First-principles data

At the r²SCAN+rVV10 level, the (0001) rhombohedral Pt$_{2}$Se$_{3}$ surface (space group R$\bar{3}$m) shows a work function Φ of 5.18 eV.

According to r²SCAN+U, tetragonal CrMg$_{30}$NiO$_{32}$ (space group P4/mmm) (remark: the magnetic order is undecided) has a largest atomic magnetic moment of 3.17 Bohr magnetons, a net magnetization of 0.12 T and a FM stabilisation energy against the most favourable competing order of 0.0 meV per magnetic atom.

At the r²SCANh level, monoclinic Cs$_{3}$Ge$_{3}$Hf$_{2}$LuO$_{16}$Te (space group Cm) shows a net magnetic moment μ of 0.00 μB/atom.

According to r2SCAN meta-GGA, orthorhombic InN$_{4}$PZn$_{2}$ (space group Pmn2$_{1}$) has a net magnetic moment μ of 0.00 μB/atom.

At the r²SCAN+U level, spinel MgO$_{4}$Rh$_{2}$ shows an E$_{f}$ of -1.58 eV atom⁻¹.

According to r²SCAN+rVV10, the (111) surface of Cd2SbAs (space group P212121) has an E$_{surf}$ of 0.60 J/m^2.

At the r2SCAN meta-GGA level, orthorhombic Al$_{4}$Cu (space group Cmmm) shows a shear modulus of 29 GPa and a Young modulus of 78 GPa.

At the r2SCAN meta-GGA level, hexagonal NaS$_{2}$Ti (space group P6$_{3}$/mmc) (remark: the magnetic order is undecided) shows a net magnetic moment μ of 0.00 μB/atom.